Simulation summary

r2SCAN gives ZrTi6Pb4 [R-3m] an E_form of -0.21 eV/atom. r2SCAN gives TaFe2B2 [I4/mmm] an E_form of -0.45 eV/atom.